amorphous In-Ga-Zn-O (In:Ga:Zn = 2:3:1), O atom (bonded to 1 In, 2 Ga and 1 Zn; 2.86 Å from the defect) at interstitial H (charge -1; as a hydroxyl; nearest metals Ga at 2.3 Å, In at 2.8 Å, In at 2.8 Å, In at 2.9 Å and Ga at 2.9 Å) by r²SCAN (remark: such values missed their lab check; a learned potential made the glass; metals trap two of the electrons, and in HSE06 such forms are almost never as stable as charge +1; includes a lasting rearrangement of the glass) → ¹⁷O quadrupolar coupling constant C_Q 2.82 MHz, quadrupole asymmetry parameter η 0.35
amorphous In-Ga-Zn-O (In:Ga:Zn = 2:1:1), O atom (bonded to 2 In and 1 Ga; 1.87 Å from the defect) at interstitial H (charge +1; as a hydroxyl; nearest metals Ga at 2.3 Å, In at 2.6 Å, In at 2.8 Å, Ga at 3.1 Å and In at 3.2 Å) by HSE06 on r2SCAN geometries (remark: such values missed their lab check; a learned potential made the glass; includes a lasting rearrangement of the glass) → ¹⁷O quadrupolar coupling constant C_Q 3.64 MHz
non-crystalline In-Ga oxide of metal composition In:Ga = 1:2, O atom (bonded to 1 In and 2 Ga; 2.95 Å from the defect) at an O vacancy holding one H (charge -1; as H on metal; the missing O was bonded to 1 In and 2 Ga; nearest metals Ga at 1.7 Å, Ga at 1.9 Å, In at 2.2 Å, In at 3.2 Å and Ga at 3.5 Å) by r²SCAN (remark: such values missed their lab check; a learned potential made the glass; the structure isn't a minimum in HSE06; metals trap two of the electrons, and in HSE06 such forms are almost never as stable as charge +1) → ¹⁷O quadrupolar coupling constant C_Q 5.95 MHz, quadrupole asymmetry parameter η 0.07
non-crystalline Ga-Zn oxide of metal composition Ga:Zn = 5:1, O atom (bonded to 4 Ga; to 3 Ga without the defect; 2.91 Å from the defect) at an O vacancy (charge 0; the missing O was bonded to 3 Ga; nearest metals Ga at 1.5 Å, Ga at 1.6 Å, Ga at 2.3 Å, Ga at 3.4 Å and Ga at 3.4 Å) by HSE06 on r2SCAN geometries (remark: such values missed their lab check; a learned potential made the glass) → ¹⁷O quadrupolar coupling constant C_Q 3.37 MHz
non-crystalline Ga-Zn oxide of metal composition Ga:Zn = 2:1, O atom (bonded to 2 Ga and 1 Zn at 1.83 to 1.91 Å), defect-free, quenched sample 7 by LAK on r2SCAN geometries (remark: such values missed their lab check; a learned potential made the glass) → ¹⁷O quadrupolar coupling constant C_Q 3.60 MHz
non-crystalline In-Zn oxide of metal composition In:Zn = 1:5, O atom (bonded to 1 In and 3 Zn; 1.66 Å from the defect) at interstitial H (charge -1; as a hydroxyl; nearest metals Zn at 2.4 Å, Zn at 2.4 Å, Zn at 2.7 Å, Zn at 2.7 Å and Zn at 3.0 Å) by r²SCAN (remark: such values missed their lab check; a learned potential made the glass; it may ionize in a larger cell; metals trap two of the electrons, and in HSE06 such forms are almost never as stable as charge +1; includes a lasting rearrangement of the glass) → ¹⁷O quadrupolar coupling constant C_Q 2.00 MHz, quadrupole asymmetry parameter η 0.73
non-crystalline Ga-Zn oxide of metal composition Ga:Zn = 1:1, O atom (bonded to 2 Ga and 1 Zn; 3.23 Å from the defect) at an O vacancy holding one H (charge -1; as H on metal; the missing O was bonded to 2 Ga and 1 Zn; nearest metals Ga at 1.9 Å, Zn at 2.1 Å, Ga at 2.6 Å, Zn at 3.0 Å and Zn at 3.1 Å) by HSE06 on r2SCAN geometries (remark: such values missed their lab check; a learned potential made the glass; metals trap two of the electrons) → ¹⁷O quadrupolar coupling constant C_Q 4.74 MHz
non-crystalline In-Ga oxide of metal composition In:Ga = 3:1, O atom (bonded to 4 In; to 3 In without the defect; 3.23 Å from the defect) at an O vacancy holding one H (charge +1; as H on metal; the missing O was bonded to 4 In; nearest metals In at 2.2 Å, In at 2.3 Å, In at 2.3 Å, In at 2.4 Å and In at 3.6 Å) by LAK on r2SCAN geometries (remark: such values missed their lab check; a learned potential made the glass) → ¹⁷O quadrupolar coupling constant C_Q 1.02 MHz
amorphous In-Ga-Zn-O (In:Ga:Zn = 5:1:3), O atom (bonded to 3 In and 1 Zn; 3.79 Å from the defect) at interstitial H (charge -1; as H on metal; nearest metals In at 1.8 Å, In at 2.0 Å, Zn at 2.5 Å, Zn at 2.7 Å and In at 2.9 Å) by r²SCAN (remark: such values missed their lab check; a learned potential made the glass; usually not the lowest form at this charge) → ¹⁷O quadrupolar coupling constant C_Q 2.47 MHz, quadrupole asymmetry parameter η 0.74
amorphous In-Ga-Zn-O (In:Ga:Zn = 10:1:1), O atom (bonded to 3 In at 2.07 to 2.17 Å), defect-free, quenched sample 7 by r2SCAN with semicore states (remark: such values missed their lab check; a learned potential made the glass) → ¹⁷O quadrupolar coupling constant C_Q 5.33 MHz
non-crystalline In-Ga oxide of metal composition In:Ga = 1:5, O atom (neighbours Ga at 1.87 Å (which has 4 O), Ga at 1.90 Å (4 O), Ga at 2.03 Å (4 O); 2.38 Å from the defect) at an O vacancy (charge 0; the missing O was bonded to 1 In and 2 Ga; nearest metals Ga at 1.4 Å, In at 1.7 Å, Ga at 2.6 Å, Ga at 3.5 Å and Ga at 3.5 Å) by LAK on r2SCAN geometries (remark: such values missed their lab check; a learned potential made the glass; includes a lasting rearrangement of the glass) → ¹⁷O quadrupolar coupling constant C_Q 4.93 MHz, quadrupole asymmetry parameter η 0.54
amorphous In-Ga-Zn-O (In:Ga:Zn = 1:2:1), O atom (bonded to 3 Ga; 3.09 Å from the defect) at interstitial H (charge +1; as a hydroxyl; nearest metals Ga at 2.5 Å, Ga at 2.5 Å, Zn at 2.9 Å, In at 3.0 Å and In at 3.9 Å) by LAK on r2SCAN geometries (remark: such values missed their lab check; a learned potential made the glass) → ¹⁷O quadrupolar coupling constant C_Q 3.79 MHz
amorphous Ga2O3, O atom (bonded to 3 Ga at 1.85 to 2.03 Å), defect-free, quenched sample 7 by LAK on r2SCAN geometries (remark: such values missed their lab check; a learned potential made the glass) → ¹⁷O quadrupolar coupling constant C_Q 5.67 MHz
amorphous In-Ga-Zn-O (In:Ga:Zn = 4:1:1), O atom (bonded to 2 In and 1 Ga; 2.96 Å from the defect) at an O vacancy holding one H (charge +1; as H on metal; the missing O was bonded to 3 In and 1 Zn; nearest metals In at 2.2 Å, In at 2.3 Å, Zn at 2.5 Å, In at 2.6 Å and Ga at 3.3 Å) by LAK on r2SCAN geometries (remark: such values missed their lab check; a learned potential made the glass) → ¹⁷O quadrupolar coupling constant C_Q 3.53 MHz
non-crystalline In-Zn oxide of metal composition In:Zn = 2:1, O atom (bonded to 4 In at 2.13 to 2.28 Å), defect-free, quenched sample 5 by r2SCAN with semicore states (remark: such values missed their lab check; a learned potential made the glass) → ¹⁷O quadrupolar coupling constant C_Q 2.38 MHz
amorphous In-Ga-Zn oxide (In:Ga:Zn = 1:4:1), O atom (bonded to 1 Ga and 3 Zn; to 1 Ga and 2 Zn without the defect; 3.11 Å from the defect) at an O vacancy (charge +2; the missing O was bonded to 1 In, 1 Ga and 1 Zn; nearest metals Ga at 2.0 Å, Zn at 2.3 Å, In at 2.8 Å, Ga at 3.1 Å and Zn at 3.1 Å) by HSE06 on r2SCAN geometries (remark: such values missed their lab check; a learned potential made the glass; includes a lasting rearrangement of the glass) → ¹⁷O quadrupolar coupling constant C_Q -2.61 MHz
non-crystalline In-Zn oxide of metal composition In:Zn = 1:1, O atom (bonded to 2 In and 2 Zn; 2.86 Å from the defect) at interstitial H (charge -1; as a hydroxyl; nearest metals Zn at 2.4 Å, Zn at 2.5 Å, Zn at 2.8 Å, Zn at 2.8 Å and Zn at 2.8 Å) by LAK on r2SCAN geometries (remark: such values missed their lab check; a learned potential made the glass; it may ionize in a larger cell; metals trap two of the electrons, and in HSE06 such forms are almost never as stable as charge +1) → ¹⁷O quadrupolar coupling constant C_Q -1.07 MHz
amorphous In-Ga-Zn-O (In:Ga:Zn = 1:1:2), O atom (bonded to 2 In and 2 Ga; 3.09 Å from the defect) at an O vacancy with one H 3.1 Å away (charge -1; as H on metal; the missing O was bonded to 2 Ga and 1 Zn; the metals nearest to the vacant site are In at 1.8 Å, Zn at 2.1 Å, Ga at 2.7 Å, In at 3.0 Å and Ga at 3.1 Å) by r²SCAN (remark: such values missed their lab check; a learned potential made the glass; it may ionize in a larger cell; metals trap two of the electrons, and in HSE06 such forms are almost never as stable as charge +1) → ¹⁷O quadrupolar coupling constant C_Q 1.67 MHz, quadrupole asymmetry parameter η 0.62
non-crystalline In-Ga oxide of metal composition In:Ga = 2:1, O atom (bonded to 2 In and 2 Ga; 3.34 Å from the defect) at an O vacancy (charge 0; the missing O was bonded to 1 In and 2 Ga; nearest metals In at 1.8 Å, Ga at 1.8 Å, Ga at 2.7 Å, Ga at 3.0 Å and In at 3.6 Å) by LAK on r2SCAN geometries (remark: such values missed their lab check; a learned potential made the glass; the structure isn't a minimum in HSE06; it may ionize in a larger cell) → ¹⁷O quadrupolar coupling constant C_Q -1.09 MHz
amorphous In-Ga-Zn-O (In:Ga:Zn = 2:1:3), O atom (bonded to 1 In and 2 Zn; 3.77 Å from the defect) at an O vacancy holding two H (charge +2; as one H on metal and a hydroxyl; the missing O was bonded to 4 In; nearest metals In at 2.2 Å, In at 2.2 Å, In at 2.5 Å, Zn at 3.0 Å and In at 3.1 Å) by HSE06 on r2SCAN geometries (remark: such values missed their lab check; a learned potential made the glass; includes a lasting rearrangement of the glass) → ¹⁷O quadrupolar coupling constant C_Q 4.78 MHz
amorphous Ga-Zn oxide (Ga:Zn = 1:2), O atom (bonded to 4 Zn; 2.67 Å from the defect) at an O vacancy (charge +2; the missing O was bonded to 1 Ga and 3 Zn; nearest metals Zn at 2.1 Å, Zn at 2.3 Å, Zn at 2.5 Å, Ga at 3.1 Å and Zn at 3.3 Å) by r²SCAN (remark: such values missed their lab check; a learned potential made the glass; includes a lasting rearrangement of the glass) → ¹⁷O quadrupolar coupling constant C_Q 3.73 MHz, quadrupole asymmetry parameter η 0.10
amorphous InGaZnO4 quenched at 270 K/ps, O atom (bonded to 1 In, 1 Ga and 2 Zn; 3.86 Å from the defect) at an O vacancy with one H 2.3 Å away (charge -1; as H on metal; the missing O was bonded to 2 In and 2 Zn; the metals nearest to the vacant site are Zn at 1.6 Å, In at 1.8 Å, Zn at 1.9 Å, In at 2.3 Å and Ga at 3.4 Å) by r²SCAN (remark: such values missed their lab check; a learned potential made the glass; it may ionize in a larger cell; metals trap two of the electrons, and in HSE06 such forms are almost never as stable as charge +1) → ¹⁷O quadrupolar coupling constant C_Q -1.45 MHz, quadrupole asymmetry parameter η 0.62
amorphous In-Ga-Zn-O (In:Ga:Zn = 3:2:1), O atom (bonded to 1 In and 2 Ga; 2.98 Å from the defect) at an O vacancy (charge +2; the missing O was bonded to 1 In, 1 Ga and 1 Zn; nearest metals Ga at 2.1 Å, Zn at 2.1 Å, In at 2.2 Å, Ga at 3.1 Å and Ga at 3.3 Å) by r²SCAN (remark: such values missed their lab check; a learned potential made the glass) → ¹⁷O quadrupolar coupling constant C_Q 4.41 MHz, quadrupole asymmetry parameter η 0.80
amorphous In-Ga-Zn-O (In:Ga:Zn = 1:1:4), O atom (bonded to 1 In, 1 Ga and 1 Zn at 1.88 to 2.16 Å), defect-free, quenched sample 6 by LAK on r2SCAN geometries (remark: such values missed their lab check; a learned potential made the glass) → ¹⁷O quadrupolar coupling constant C_Q 2.69 MHz
amorphous In-Ga-Zn-O (In:Ga:Zn = 1:3:6), O atom (bonded to 1 In, 1 Ga and 2 Zn; 3.05 Å from the defect) at an O vacancy holding two H (charge +2; as one H on metal and a hydroxyl; the missing O was bonded to 3 In and 1 Zn; nearest metals In at 2.2 Å, In at 2.4 Å, Zn at 2.5 Å, In at 3.1 Å and In at 3.2 Å) by r²SCAN (remark: such values missed their lab check; a learned potential made the glass) → ¹⁷O quadrupolar coupling constant C_Q 2.03 MHz, quadrupole asymmetry parameter η 0.52
non-crystalline In-Zn oxide of metal composition In:Zn = 1:2, O atom (bonded to 1 In and 3 Zn; 2.92 Å from the defect) at interstitial H (charge +1; as a hydroxyl; nearest metals Zn at 2.3 Å, Zn at 2.4 Å, Zn at 2.5 Å, In at 2.6 Å and Zn at 2.7 Å) by LAK on r2SCAN geometries (remark: such values missed their lab check; a learned potential made the glass; includes a lasting rearrangement of the glass) → ¹⁷O quadrupolar coupling constant C_Q 2.71 MHz
non-crystalline In-Zn oxide of metal composition In:Zn = 5:1, O atom (bonded to 3 In and 1 Zn; 3.83 Å from the defect) at interstitial H (charge +1; as a hydroxyl; nearest metals In at 2.5 Å, In at 2.6 Å, In at 2.7 Å, In at 2.8 Å and In at 3.2 Å) by r²SCAN (remark: such values missed their lab check; a learned potential made the glass) → ¹⁷O quadrupolar coupling constant C_Q 2.88 MHz, quadrupole asymmetry parameter η 0.72
non-crystalline In-Ga oxide of metal composition In:Ga = 1:1, O atom (bonded to 1 In and 2 Ga; 3.72 Å from the defect) at an O vacancy (charge +2; the missing O was bonded to 1 In and 2 Ga; nearest metals Ga at 2.2 Å, Ga at 2.3 Å, In at 2.5 Å, Ga at 2.8 Å and Ga at 3.6 Å) by r²SCAN (remark: such values missed their lab check; a learned potential made the glass) → ¹⁷O quadrupolar coupling constant C_Q 4.45 MHz, quadrupole asymmetry parameter η 0.44
amorphous In-Ga-Zn-O (In:Ga:Zn = 5:1:6), O atom (bonded to 1 In, 1 Ga and 2 Zn; 3.01 Å from the defect) at an O vacancy holding one H (charge -1; as H on metal; the missing O was bonded to 4 Zn; nearest metals Zn at 1.8 Å, Zn at 1.9 Å, Zn at 2.1 Å, Zn at 2.1 Å and Ga at 3.5 Å) by HSE06 on r2SCAN geometries (remark: such values missed their lab check; a learned potential made the glass; it may ionize in a larger cell; metals trap two of the electrons, and in HSE06 such forms are almost never as stable as charge +1) → ¹⁷O quadrupolar coupling constant C_Q 1.89 MHz